amorphous In-Ga-Zn-O (In:Ga:Zn = 3:1:1), O atom (bonded to 1 In, 1 Ga and 1 Zn; 2.92 Å from the defect) at an O vacancy holding one H (charge +1; as H on metal; the missing O was bonded to 1 In and 3 Zn; nearest metals Zn at 2.0 Å, Zn at 2.1 Å, Zn at 2.4 Å, In at 2.5 Å and In at 3.0 Å) | r2SCAN meta-GGA (remark: not checked against measurements; a learned potential made the glass; without the cell's charged background, about 0.2 eV higher per unit of positive charge; with the core hole its sign may differ) | initial-state O 1s binding-energy shift (relative to its element's mean in the defect-free film) -0.55 eV | initial-state O 1s binding-energy shift (relative to the same atom without the defect) 0.24 eV
amorphous-phase Ga2O3, O atom (bonded to 3 Ga; 3.81 Å from the defect) (the lower in coupling of 2 such) at interstitial H (charge +1; as a hydroxyl; nearest metals Ga at 2.3 Å, Ga at 2.4 Å, Ga at 2.5 Å, Ga at 2.7 Å and Ga at 3.1 Å) | HSE06 on r2SCAN geometries (remark: such values missed their lab check; a learned potential made the glass) | quadrupole coupling C_Q of ¹⁷O -3.82 MHz
indium gallium oxide (amorphous, 3 In per 1 Ga), In atom (with a share of the trapped electrons; neighbours O at 2.15, 2.15, 2.16, 2.30 and 2.44 Å; nearest metal In at 3.12 Å; 4.74 Å from the defect) at interstitial H (charge -1; as a hydroxyl; nearest metals In at 2.6 Å, In at 2.6 Å, In at 3.2 Å, Ga at 3.2 Å and In at 3.3 Å) | r2SCAN meta-GGA (remark: such values missed their lab check, which had only other elements; a learned potential made the glass; it may ionize in a larger cell; metals trap two of the electrons, and in HSE06 such forms are almost never as stable as charge +1; the sign means little, as η is near 1) | quadrupole coupling C_Q of ¹¹⁵In -99 MHz | field-gradient asymmetry η 0.91
IrAl [Pm-3m, cubic], freestanding 0.96-nm-diameter nanowire oriented along the [111] direction, 28 atoms per repeat, as Al14Ir14 | PBEsol on rescaled r2SCAN geometries (remark: this method missed its lab check on elements' work functions) | work function 4.92 eV
amorphous In-Ga-Zn-O (In:Ga:Zn = 1:1:2), O atom (bonded to 2 Ga and 1 Zn; 2.69 Å from the defect) at an O vacancy holding two H (charge +2; as one H on metal and a hydroxyl; the missing O was bonded to 2 In and 2 Zn; nearest metals Zn at 1.8 Å, In at 2.1 Å, In at 2.4 Å, Zn at 3.0 Å and Ga at 3.4 Å) | r2SCAN meta-GGA (remark: not checked against measurements; a learned potential made the glass; without the cell's charged background, about 0.2 eV higher per unit of positive charge; with the core hole its sign may differ) | initial-state O 1s binding-energy shift (relative to its element's mean in the defect-free film) -0.21 eV | initial-state O 1s binding-energy shift (relative to the same atom without the defect) 0.03 eV
dissociation of adsorbed BHCl2 into adsorbed BHCl and Cl on Mo(111) | RPBE//rev-vdW-DF2 (remark: a reactant or product has no intact minimum; further bonds break past the saddle) | activation barrier from the adsorbed reactant 0.08 eV | energy of the transition state relative to the gas-phase reactant -1.55 eV
gas-phase dissociative electron attachment e⁻ + PH2(OEt) → PH2 + OEt⁻ | r2SCAN-D4//ωB97X-D3(BJ) (remark: not checked against measurements) | thermochemical threshold energy at 0 K 1.55 eV
vitreous SiO2, reaction Si-O + NH3 → Si-NH2 + H-O of one molecule with one Si-O bond, at one 1.63 Å bond picked as typical, with the attacked Si bonded to 4 O, and the leaving O to 2 Si at an angle of 125° to the bond | PBE0-D3(BJ) on r2SCAN+rVV10 geometries (remark: a learned potential made the glass) | calculated gap of the cell at Γ (before the molecule comes) 8.25 eV | calculated gap of the cell at Γ (with the molecule beside it, before it reacts) 6.45 eV | calculated gap of the cell at Γ (at the transition state) 6.71 eV | calculated gap of the cell at Γ (in the product) 7.87 eV
gas-phase reaction Hf(NMe2)3(O2CH) → HfH(NMe2)3 + CO2 | PBE0-D3(BJ) (remark: not checked against measurements) | reaction enthalpy at 298 K 174.6 kJ/mol | reaction entropy at 298 K and 1 bar 142 J/(mol K)
bare ruthenium(0001), reaction Ru(dmbd)(CO)3 → Ru(dmbd)(CO)2* + CO* (Ru(dmbd)(CO)3 = tricarbonyl(2,3-dimethylbutadiene)ruthenium) at a full inhibitor layer of pyridine (bound by pyridine → pyridine*; 2.5 per nm²), less one molecule per cell,, 1.57 nm² cell | rev-vdW-DF2//r2SCAN+rVV10 (remark: not checked against measurements) | reaction energy (from the separated reactants to the adsorbed products) -3.75 eV
aqueous-phase oxidation of GaCl2(H2O)-SbH2 (a model cluster for GaSb) with Br2 at the Ga-Sb bond, 3 further explicit waters, etchant at 1 mol/L, multistep oxidation | ωB97M-V/C-PCM//B3LYP-D4 (remark: this method missed its lab check; includes the metal's uptake of water; the metal may hold too few waters) | Gibbs energy of the reactant complex relative to the separated reactants (25 °C) 34.9 kJ/mol | Gibbs energy of the first intermediate relative to the separated reactants (with the bond whole and no new group other than water on the metal after the oxidant has split, 25 °C) -119.4 kJ/mol | Gibbs energy of the second intermediate relative to the separated reactants (with the bond whole and no new group other than water on the metal after the oxidant has split, 25 °C) -167.0 kJ/mol | Gibbs energy of the third transition state relative to the separated reactants (Ga-Sb breaks, 25 °C) -162.3 kJ/mol | Gibbs energy of the product complex relative to the separated reactants (25 °C) -243.8 kJ/mol
bixbyite In2O3 [Ia-3], Li on In's site, on the 24d site with 6 O neighbours at a mean 2.19 Å | DD-RSH-CAM (remark: this charge state isn't settled) | distance from the Li atom to its nearest neighbour, O (charge 0) 2.10 Å | displacement of the Li atom from the lattice site (charge 0) 0.18 Å | distance from the Li atom to its nearest neighbour, O (charge -1) 1.94 Å | displacement of the Li atom from the lattice site (charge -1) 0.30 Å | distance from the Li atom to its nearest neighbour, O (charge -2) 2.13 Å | displacement of the Li atom from the lattice site (charge -2) 0.10 Å
AlH2(MeCp) adsorbed on Al/Sc-terminated Al3Sc(111) | r2SCAN+rVV10//rev-vdW-DF2 (remark: the same calculation in rev-vdW-DF2 missed its lab check; some starts fell apart, so it may be short-lived) | adsorption energy (negative if bound) -1.96 eV | formation energy (against Al(s), CH4(g) and H2(g)) 5.99 eV
(3-aminopropyl)triethoxysilane adsorbed on bare α-MoO3(010), coverage 0.77 per nm², intact | r2SCAN+rVV10 (remark: not checked against measurements) | adsorption energy (negative if bound) -0.90 eV
gaseous SbCl3(OH2)⁻, doublet, in loosely held pieces, anion of: aquatrichloroantimony | ωB97X-D3(BJ) | Hirshfeld charge on the Sb atom 0.23 e | least positive Hirshfeld charge on one Cl atom -0.43 e | most positive Hirshfeld charge on one Cl atom -0.24 e | Hirshfeld spin population on the Sb atom 0.83 | lowest Hirshfeld spin population on one Cl atom 0.05 | highest Hirshfeld spin population on one Cl atom 0.07
amorphous In-Ga-Zn-O (In:Ga:Zn = 2:1:3), O atom (bonded to 2 In and 1 Ga at 1.85 to 2.24 Å), defect-free, quenched sample 2 | r2SCAN meta-GGA (remark: such values missed their lab check; a learned potential made the glass) | quadrupole coupling C_Q of ¹⁷O 4.70 MHz | field-gradient asymmetry η 0.62